| Crystal | Space group | Method | Result |
|---|---|---|---|
| Zn2Cu5Ni2 | Cm | r2SCAN | Cu–Cu nearest-neighbor distance 2.51 angstrom; minimum Ni–Zn interatomic distance 2.51 angstrom; minimum Cu–Zn interatomic distance 2.52 angstrom |
| anti-K2NiF4-type Ba4Sb2O | - | r2SCAN+rVV10 | minimum Ba–O interatomic distance 2.62 angstrom; minimum Ba–Sb interatomic distance 3.50 angstrom |
| AlZr4C2P | P-6m2 | r2SCAN | minimum Zr–C interatomic distance 2.32 angstrom; minimum Zr–P interatomic distance 2.66 angstrom; minimum Zr–Al interatomic distance 3.03 angstrom |
| GaLa2SbO7 | Imma | r2SCAN | minimum Sb–O interatomic distance 1.99 angstrom; minimum Ga–O interatomic distance 2.02 angstrom; minimum La–O interatomic distance 2.27 angstrom |